## one Au atom on free-standing monolayer 1H-MoS2 with one S vacancy in the upper face, where it lands from above
r2SCAN+rVV10 results
remark: this method missed its lab check
height above the sheet's mid-plane: 1.95 Å

## Nb single atom + V_S(top) in free-standing 1H-MoS$_{2}$ monolayer, adsorption minimum, atom coming from beneath the sheet
r2SCAN+rVV10 results
remark: this method missed its lab check
height above the sheet's mid-plane: -2.97 Å

## one Fe atom on free-standing monolayer 1H-TaS2 with one S vacancy in the upper face, at the transition state for passing through
rev-vdW-DF2 results
height above the sheet's mid-plane: -0.31 Å
Bader charge of Fe: 0.28 e
Hirshfeld moment of Fe: 1.46 μB
net spin moment: 2.31 μB
shortest Fe-S distance: 2.22 Å
shortest Fe-Ta distance: 2.36 Å

## lone rhodium atom on a free-standing one-layer h-BN membrane with a 21.8° pentagon/heptagon tilt grain boundary of the N-N bonded type, landing site when arriving from above
r2SCAN+rVV10 results
remark: this method missed its lab check
height above the sheet's mid-plane: 1.96 Å

## one V atom on free-standing monolayer 1H-MoS2 with two neighbouring S vacancies in the upper face, where it lands from below
r2SCAN+rVV10 results
remark: this method missed its lab check
height above the sheet's mid-plane: -3.01 Å

## lone Au adatom on a suspended 1T-PtSe$_{2}$ sheet, one layer thick, with a single Pt vacancy, adsorption minimum, atom coming from beneath the sheet
r2SCAN+rVV10 results
remark: this method missed its lab check
height above the sheet's mid-plane: -1.54 Å

## single Al atom on free-standing monolayer 1H-TaS$_{2}$ with one S of the top layer substituted by O, at the transition state for crossing the sheet
rev-vdW-DF2 results
height above the sheet's mid-plane: -1.06 Å
Bader charge of Al: 2.20 e
Hirshfeld moment of Al: 0.00 μB
net spin moment: 0 μB
shortest Al-O distance: 1.85 Å
shortest Al-S distance: 2.13 Å

## one Pd atom on free-standing monolayer 1H-MoTe2 with one Te vacancy in the upper face, where it lands from above
r2SCAN+rVV10 results
remark: this method missed its lab check
height above the sheet's mid-plane: 1.67 Å

## single Ru atom on freestanding monolayer 1H-WSe$_{2}$ with a V_W defect, most stable binding configuration
r2SCAN+rVV10 results
height above the sheet's mid-plane: 0.00 Å
Bader charge of Ru: 0.34 e
Hirshfeld moment of Ru: 0.00 μB
net spin moment: 0 μB
shortest Ru-Se distance: 2.42 Å
shortest Ru-W distance: 3.06 Å

## single Ta atom on free-standing ML 1H-WS$_{2}$ with an in-plane S divacancy, both vacancies in the top face at adjacent sites, landing site when arriving from above
r2SCAN+rVV10 results
remark: this method missed its lab check
height above the sheet's mid-plane: 1.88 Å

## Ru single atom + V_S(top) in free-standing 1H-NbS$_{2}$ monolayer, most stable binding configuration
rev-vdW-DF2 results
height above the sheet's mid-plane: 1.02 Å
Bader charge of Ru: -0.10 e
Hirshfeld moment of Ru: 0.00 μB
net spin moment: 0 μB
shortest Ru-S distance: 2.35 Å
shortest Ru-Nb distance: 2.50 Å

## one Ta atom on free-standing monolayer h-BN with a Stone-Wales defect, where it lands from above
r2SCAN+rVV10 results
remark: this method missed its lab check; the atom heals the defect
height above the sheet's mid-plane: 1.75 Å

## single Y atom on free-standing monolayer 1H-WS$_{2}$ with a V_WS3 vacancy complex (one W and three neighbouring S, cut from the upper face), most stable binding configuration
r2SCAN+rVV10 results
height above the sheet's mid-plane: 0.53 Å
Bader charge of Y: 1.64 e
Hirshfeld moment of Y: 0.08 μB
net spin moment: 1 μB
shortest Y-S distance: 2.73 Å
shortest Y-W distance: 3.20 Å

## Pt single atom + V_Se(top) in free-standing 1H-WSe$_{2}$ monolayer, at the transition state for crossing the sheet
r2SCAN+rVV10 results
height above the sheet's mid-plane: 0.29 Å
Bader charge of Pt: -0.51 e
Hirshfeld moment of Pt: 0.00 μB
net spin moment: 0 μB
shortest Pt-W distance: 2.35 Å
shortest Pt-Se distance: 2.42 Å

## single Sb atom on free-standing monolayer 1H-MoTe$_{2}$ with one Te of the top layer substituted by O, at the transition state for crossing the sheet
r2SCAN+rVV10 results
height above the sheet's mid-plane: -1.70 Å
Bader charge of Sb: 0.24 e
Hirshfeld moment of Sb: 0.00 μB
net spin moment: 1 μB
shortest Sb-Mo distance: 2.62 Å
shortest Sb-Te distance: 2.67 Å

## one In atom on free-standing monolayer GaSe with one Se vacancy in the upper face, where it lands from above
r2SCAN+rVV10 results
remark: this method missed its lab check
height above the sheet's mid-plane: 3.71 Å